monoclinic Al1 Ga1 Te3 in Cc, #9, +2% (100) biaxial strain, out-of-plane dimension fixed by mTASK → computed energy gap 1.4 eV
tetragonal Al1 Ba1 Mg1 in I4/mmm, #139 by HSEsol (remark: without LO-TO splitting) → top zone-centre optical mode 295 cm^-1
orthorhombic Lu2 S2 Te1 in Immm, #71 by AK13 (remark: doubtful) → electron effective mass 0.47 m0
monoclinic Cd2 S1 Se3 Te1 Zn3 in Cm, #8 by HSE06 → computed energy gap 1.4 eV
orthorhombic Cd5 Hg2 S6 Se1 in Imm2, #44, uniaxial strain ε = -2% along [100] by r²SCAN → wavenumber of the lowest-lying optical phonon at the Brillouin zone centre (negative if imaginary) 15.01 cm^-1
PdB2O4 in C2/c, on the lattice of ZnB2O4 by r²SCAN → average nearest-neighbor distance ⟨dNN⟩ 1.519 angstrom, mean bond length between the Pd site and its 4 nearest neighbours 2.102 angstrom
tetragonal Al2 Au1 Ni3 Ti2 in P-4m2, #115 by MACE-MPA-0 (machine-learned potential) → volume 14 Å3/atom
Ru3HgSiGe in I4/mmm by PBEsol (remark: without LO-TO splitting) → top zone-centre optical mode 331 cm^-1
monoclinic I2 Sn3 Te2 in C2/m, #12 by PBEsol → ω_max(Γ) of the simulation cell 134.2 cm^-1
hexagonal Ag2 Ni3 Y1 in P6/mmm, #191 by HSE06 (remark: without LO-TO splitting) → top zone-centre optical mode 266 cm^-1
cubic aluminum monotelluride (AlTe) in Fm-3m, #225, uniaxial strain ε = +0.75% along [001] by r²SCAN (remark: without LO-TO splitting) → top zone-centre optical mode 129 cm^-1
orthorhombic Ge1 Li2 Se3 in Imm2, #44, +2% isotropic strain within the (001) plane by PBEsol+D3 → strain energy Es 2.617 meV/atom, average in-plane stress (tensile positive) 0.825 GPa
Cs2LiAlH6 in P-3m1 by PBEsol → mh* (harmonic average over directions) 1.033 m0, shear modulus (VRH average) 13.75 GPa, aggregate Young's modulus Y (VRH) 33.48 GPa, elastic constant C11 40.41 GPa, elastic constant C12 14.70 GPa, elastic constant C13 0.43 GPa
hexagonal Au2 Nb1 in P6/mmm, #191 by MS-PBEl → DOS within ~0.2 eV of EF 0.301 states/eV per atom, mean Fermi speed 6.653 10⁵ m/s
rhombohedral Cd1 S2 Zn1 in R3m, #160 by r²SCAN → unit-cell edge length a 3.968 angstrom, c 19.71 angstrom, ρ_calc 4.484 g/cc, average nearest-neighbor distance ⟨dNN⟩ 2.385 angstrom, shortest center-to-vertex distance in the Zn coordination polyhedron 2.319 angstrom, longest Zn–X distance (X = first-shell neighbor) 2.398 angstrom
SrHfO3 in R-3c by HSE06 → computed energy gap 5.7 eV [lab value: SrHfO3 (cubic perovskite, Pm-3m): band gap = 6.1 eV]
monoclinic Ag1 K1 O2 Tl2 in Cm, #8 by r2SCAN+D3(BJ)-ATM (remark: doubtful) → mean electronic dielectric constant ε∞ 7.085, long-wavelength index of refraction (isotropic average) 2.662
CuInSn in F-43m by r2SCAN+D3(BJ) → computed energy gap 0.0 eV
Ni2AuGa in P4/mmm, -2.4% biaxial strain in the (001) plane by PBEsol → wavenumber of the lowest-lying optical phonon at the Brillouin zone centre (negative if imaginary) 94.95 cm^-1
trigonal C2 Hf1 N1 Zr2 in P-3m1, #164 by MS2 → DOS within ~0.2 eV of EF 0.167 states/eV per atom
monoclinic Au2 Cs3 Rb1 Sb2 in Pm, #6 by PBEsol → transverse sound velocity vt of the polycrystalline aggregate 0.952 km s⁻¹, Debye temperature ΘD from the average sound velocity 93.52 K
tetragonal Ag1 As1 Cu1 O4 in I-4, #82, applied [100]–[001] shear of +4.5% by r2SCAN+D3(BJ) → largest on-site spin moment 0.655 μ_B, strain energy Es 1.865 meV/atom, shear stress 1.010 GPa
rhombohedral Bi2 Ca1 O6 Ti1 in R3, #146 by rev-vdW-DF2+U → volume 14 Å3/atom
cubic Co1 Nb1 Si1 in F-43m, #216, uniaxial strain ε = +3% along [111] by r2SCAN50 → computed energy gap 3.5 eV